DFT results

With ωB97X-D3(BJ), we obtain for gaseous c-C5H10 (name: cyclopentane) a C-H bond length of 1.102 Å, a shortest C-C bond length of 1.534 Å and a longest C-C bond length of 1.554 Å.

With HSE06-D3(BJ)//r2SCAN+rVV10, we obtain for the etch step (*O)3Si(CF3) + HCl(g) → (*O)3SiCl + CHF3(g) (HCl replacing CF3) on α-cristobalite SiO$_2$(101) surface with 4.9 single silanols/nm² (computational cell spanning 1.63 nm² in the surface plane) (remark: r2SCAN+rVV10 missed its lab check on barriers) an activation barrier (from the adsorbed state) of 2.69 eV, a transition-state energy (relative to the separated reactants) of 2.39 eV and a reverse barrier (from the adsorbed products) of 4.08 eV.

With rev-vdW-DF2//r2SCAN+rVV10, we obtain for the etch step CCl4(g) → CCl3 (on 3 Cu) + Cl (on 3 Cu), where the CCl3 is held only through its Cl, with no bond from its C to the surface (CCl4 breaking its C-Cl bond) on bare Cu(111) (0.88 nm² cell) (remark: not checked against measurements; a far lower form of the product probably exists) a reaction energy (from the separated reactants to the product) of -1.18 eV.

With rev-vdW-DF2//r2SCAN+rVV10, we obtain for the reaction Ru(tmm)(CO)3 → C7H5O3Ru* + H* (by C-H scission; Ru(tmm)(CO)3 = tricarbonyl(trimethylenemethane)ruthenium) at a full inhibitor layer of acetic acid (bound by AcOH → C2H3O* + O* + ½ H2; 3.9 per nm²) on clean Mo(110) surface (cell footprint 1.54 nm²) (remark: not checked against measurements; an unconfirmed saddle; the inhibitors move aside, over an unknown barrier) a transition-state energy (relative to the separated reactants) of 0.30 eV, an activation barrier (from the adsorbed state) of 0.69 eV and a shift of the transition-state energy by the inhibitor (inhibited less uninhibited surface, each at its best site) of 4.91 eV.

With PBEsol, we obtain for Mg-doped wurtzite ZnO with Mg on 50% of cation sites ((0001) film, -3% biaxial strain, one Zn$_{24}$Mg$_{24}$O$_{48}$ SQS) (remark: not checked against measurements) a lattice constant a of 3.157 Å and a lattice constant c of 5.313 Å.

With r2SCAN+rVV10, we obtain for a single Ir adatom on Ir(111) with 1.5% in-plane biaxial tension a distance to the nearest Ir atom (at the easiest hop's saddle) of 2.39 Å, a height above the clean surface's outermost atom (at the easiest hop's saddle) of 1.86 Å, a Bader charge (at the easiest hop's saddle) of -0.05 e and a magnitude of its Hirshfeld spin moment (at the easiest hop's saddle) of 1.32 μB.

With HSE06-D3(BJ)//r2SCAN+rVV10 with a CCSD(T) cluster correction, we obtain for the reaction H2(g) + Cl* → H* + HCl(g) (exchange with a surface group; the two bonds swap partners) at a surface Ge atom next to Si on (2×1) phase of Cl-covered Si(001) (cell cross-section 2.36 nm² parallel to the surface) (remark: not checked against measurements; other bonds change too) an activation barrier (from the adsorbed state) of 1.96 eV, a transition-state energy (relative to the separated reactants) of 1.91 eV and a reverse barrier (from the adsorbed products) of 1.60 eV.

With r2SCAN+rVV10, we obtain for the reaction Si-N + NH3 → Si-NH2 + H-N of one molecule with one Si-N bond in Hf$_2$Si$_2$O$_5$N$_2$ in non-crystalline form (one representative bond, length 1.7 Å, reacting Si center with 2 O and 2 N neighbors, departing N with 3 Si at 122° and 123° relative to the bond) (remark: barely checked against measurements; a learned potential made the glass; other bonds change too; probably about 0.2 eV too low, to judge by coupled cluster on molecules; the search is unsure in glasses with a metal; includes the molecule's move from another atom, where it may react more easily; the attacked bond doesn't fully break; a higher saddle may lie on the way) an activation barrier (from the molecule's lowest state beside the bond) of 3.65 eV.

With r2SCAN ΔSCF on r2SCAN+rVV10 geometries, we obtain for a Cl atom (bonded to Ti, and to Rh of the surface; one of 2 alike) of intact adsorbed TiCl4 on clean Rh(111) surface (adsorbed at an areal density of 1.01/nm²) (remark: not checked against measurements) a core-level Cl 2p3/2 binding-energy shift (relative to Cl bonded to Ti in gaseous TiCl4, after adding the adsorbate-free surface's work function) of -2.51 eV, an initial-state part of the Cl 2p3/2 shift (relative to Cl bonded to Ti in gaseous TiCl4, after adding the adsorbate-free surface's work function) of -0.09 eV and a final-state (screening) part of the Cl 2p3/2 shift (relative to Cl bonded to Ti in gaseous TiCl4, after adding the adsorbate-free surface's work function) of -2.42 eV.

With RPBE//rev-vdW-DF2, we obtain for the deposition of MoSi$_2$(s) from MoCl$_5$(g) and 13/12 Si$_3$H$_8$(g), releasing 5/4 SiCl$_4$(g) and 13/3 H$_2$(g) (remark: this method missed its lab check, putting depositions too far uphill) an electronic reaction energy of -4.57 eV, a reaction free energy with each gas at 1 bar (200 °C) of -6.11 eV, a reaction free energy with each gas at 1 bar (300 °C) of -6.39 eV and a reaction free energy with each gas at 1 bar (400 °C) of -6.68 eV.

With PBEsol + Boltzmann transport with a constant mean free path, we obtain for γ-TiAl (structure optimized with r2SCAN) (remark: the same calculation in r2SCAN missed its lab check; a component's sign depends on the scattering that is assumed) an ordinary weak-field Hall coefficient at 295 K (negative if electron-like) (field along a) of -0.299 ×10⁻¹⁰ m³/C, an ordinary weak-field Hall coefficient at 295 K (negative if electron-like) (field along c) of 0.562 ×10⁻¹⁰ m³/C and an ordinary weak-field Hall coefficient at 295 K (negative if electron-like) (averaged over directions) of -0.012 ×10⁻¹⁰ m³/C.

With r2SCAN-D4//ωB97X-D3(BJ), we obtain for the polar dissociation of an isolated Ru(CO)$_4$ molecule to Ru(CO)$_3$⁻ and CO⁺ by electron impact (remark: not checked against measurements) a thermochemical threshold energy at 0 K of 13.72 eV.

Calculations on monoclinic Hf$_{0.5}$Zr$_{0.5}$O$_2$, space group P21/c, with Ti substituted on 12.5% of the cation sublattice (ε$_{xx}$ = ε$_{yy}$ = +2% referred to the polar phase's (001) plane, this phase's own lowest-energy orientation, one SQS realization, Hf$_{14}$Zr$_{14}$Ti$_4$O$_{64}$) with r2SCAN+rVV10 yield a density of 7.578 g/cm³ and an effective polar phonon frequency of 336 cm-1.

Calculations on a recoil event initiated on the silicon sublattice of Si (Fd$\bar{3}$m, cubic) (144-atom simulation box at 0 K, 4 bonded Si neighbours, knock-on along [-1 -0.32 -0.49] at 54° to the direction towards one of them, Si atom 4.5 Å forward along the recoil axis and 0.6 Å off it) with r2SCAN molecular dynamics (remark: not checked against measurements; may be too low, as the damage wasn't relaxed) yield a threshold displacement energy (for any lasting damage) of 15.0 eV and a threshold displacement energy (for a Frenkel pair, not necessarily of the struck atom) of 15.0 eV.

Calculations on a freestanding (101)-oriented tetragonal Hf$_{0.5}$Zr$_{0.5}$O$_2$ (P42/nmc) thin film with a thickness of 8 cation layers (indexed with a = 3.6 Å, b = 3.6 Å, c = 5.2 Å, Hf and Zr on alternating planes, each surface with 4 × (2 F in place of one O) per 45 Å²) with r2SCAN+rVV10 (remark: not checked against measurements; the film left that phase as it relaxed, and what it became depends on the search) yield a mean cation Bader charge in cation layer 1 (counted from the face with the higher vacuum level) of 2.72 e, a mean cation Bader charge in cation layer 2 (counted from the face with the higher vacuum level) of 2.68 e, a mean cation Bader charge in cation layer 3 (counted from the face with the higher vacuum level) of 2.68 e, a mean cation Bader charge in cation layer 4 (counted from the face with the higher vacuum level) of 2.68 e, a mean cation Bader charge in cation layer 5 (counted from the face with the higher vacuum level) of 2.68 e and a mean cation Bader charge in cation layer 6 (counted from the face with the higher vacuum level) of 2.67 e.

Calculations on Er-doped polar orthorhombic ZrO$_2$ (Pca2₁) with Er on 6.25% of cation sites and charge-compensating vacancies on 1.56% of O sites (one Zr$_{30}$Er$_2$O$_{63}$ quasi-random supercell as a single-domain (111) film, equibiaxial strain of -2%, Voigt axes set with 1 on the long axis and 3 on the polarization vector counted from the fluorite structure) with LDA (remark: not checked against measurements) yield a piezoelectric constant e33 of -2.32 C/m², a piezoelectric constant e31 of -0.31 C/m², a piezoelectric constant e32 of -1.93 C/m², a piezoelectric constant e15 of 0.01 C/m² and a piezoelectric constant e24 of 0.86 C/m².